First-principles data

CuIn4Ni in P4/mmm, on the lattice of NiAgIn4 / r²SCAN+rVV10 / theoretical band gap: 0.0 eV
F4K2OSTe in Cm / hybrid DFT (HSE06) / theoretical band gap: 3.5 eV
Al2As3B3Sb2 in Imm2, at 8 GPa / hybrid DFT (HSE06) / theoretical band gap: 0.0 eV
TaS2 (tantalum disulfide) in R-3m, -2.4% uniaxial strain along [1-100], other dimensions held / r²SCAN+SOC / theoretical band gap: 0.0 eV